| Crystal | Symmetry | System | Method | Remark | Result |
|---|---|---|---|---|---|
| cubic silicon (Si) | Fd-3m | pulled along [111] under a steady isostatic pressure of 8 GPa, otherwise free to deform, stress and strain zeroed after pressurization | RPBE | - | true tensile stress (at 1% tensile strain) 1.94 GPa; true tensile stress (at 2.5% tensile strain) 4.80 GPa; true tensile stress (at 5% tensile strain) 9.47 GPa; true tensile stress (at 7.5% tensile strain) 13.9 GPa; true tensile stress (at 10% tensile strain) 17.9 GPa; true tensile stress (at 12.5% tensile strain) 21.4 GPa |
| cubic boron arsenide | F-43m | vacancy–H defect pair (V_B–H_i), q = -2 | r2SCAN | such values missed their lab check, which had only other elements | initial-state B 1s binding-energy shift from the perfect crystal (mean over 3 atoms 3.1 Å from the defect's centre) -0.64 eV; initial-state B 1s binding-energy shift from the perfect crystal (mean over 6 atoms 3.4 Å from the defect's centre) -0.95 eV; initial-state B 1s binding-energy shift from the perfect crystal (one atom 3.6 Å from the defect's centre) -0.93 eV; initial-state B 1s binding-energy shift from the perfect crystal (mean over 2 atoms 3.7 Å from the defect's centre) -0.94 eV |
| gaseous MoO(Me-amd)⁺ | - | singlet, cation of: (N,N'-dimethylacetamidinato)oxomolybdenum | ωB97X-D3(BJ) | - | Hirshfeld charge on the Mo atom 0.96 e; Hirshfeld charge on the O atom -0.26 e; Hirshfeld charge on the N,N'-dimethylacetamidinato ligand 0.29 e |
| CsCl-type PdIn | - | - | PBEsol | not checked against measurements | Fermi surface area summed over both spins 34.5 Å⁻²; mean Fermi velocity 11.0 ×10⁵ m/s; density of states at the Fermi level 0.341 states/(eV atom) |
| isolated slab with 8 metal-atom layers built from bulk P21/c Hf0.5Zr0.5O2 in the (110) orientation | - | ordered in alternate Hf and Zr planes, both in-plane lattice constants strained by -3%, zero adsorbate coverage | HSE06 on r²SCAN+rVV10 geometries | this method missed its lab check; the k-mesh can miss a band edge | ionisation energy (from the bulk band edge, face with the higher vacuum level) 7.06 eV; ionisation energy (from the bulk band edge, face with the lower vacuum level) 7.02 eV |
| aluminum nitride (AlN) | - | Li–vacancy defect pair (Li_Al–V_N), minimum-energy configuration at every charge state | DD-r²SCAN | not checked against measurements | relaxation volume (charge -1, Fermi level at the valence band top) 0.7 Å³; relaxation volume (charge -1, Fermi level at the conduction band bottom) -6.3 Å³; slope of the formation energy with tensile biaxial strain in the (001) plane (charge -1, Fermi level at the valence band top) -149 meV/%; slope of the formation energy with tensile strain under uniaxial stress along [100] (charge -1, Fermi level at the valence band top, minimum over orientations) -62 meV/%; slope of the formation energy with tensile strain under uniaxial stress along [100] (charge -1, Fermi level at the valence band top, maximum over orientations) -36 meV/% |
| the gas-phase dissociation WF5(NHMe)⁻ → WF5 + NHMe⁻ | - | - | ωB97M-V//ωB97X-D3(BJ) | not checked against measurements | dissociation energy at 0 K 5.43 eV |
| Ir in place of one Si atom 0.3 Å below the Ni/Si-terminated NiSi(111) surface | - | axes b < a < c, Ir relaxes off the site | rev-vdW-DF2 | this method missed its lab check on pure metals | substitution energy (Ir taken from solid Ir, Si returned to solid Si) 1.36 eV; segregation energy (from the like site 4.9 Å deep, negative if this site is favored) -0.74 eV |